First-principles data

Ta(CH3)3(NH2)Cl2(ads) on nitrogen-terminated ε-TaN(10-11)
functional: rev-vdW-DF2
remark: a bond is so stretched that an adsorbate may be little more than its pieces; a pose with a barely broken bond is lower; some starts fell apart, so it may be short-lived
minimum bond length from adsorbed-species tantalum to surface nitrogen: 2.34 Å
d_min(Ta_ads-Ta_surf): 2.97 Å
minimum bond length from adsorbed-species carbon to surface nitrogen: 1.48 Å
minimum bond length from adsorbed-species carbon to surface tantalum: 2.26 Å
minimum bond length from adsorbed-species hydrogen to surface tantalum: 2.08 Å
minimum bond length from adsorbed-species chlorine to surface tantalum: 2.44 Å